Calculated properties

formula	symmetry	theory	net magnetic moment [μB/atom]
Bi2Sn5Ag3	Pm, No. 6	r2SCAN+rVV10	0.00
Hf2AgSe4	P2/m, No. 10	r2SCAN+rVV10	0.00
ZnZrN2	R-3m	r2SCANh	0.00
TiZr2O6	I4_1/amd, No. 141	r2SCAN	0.00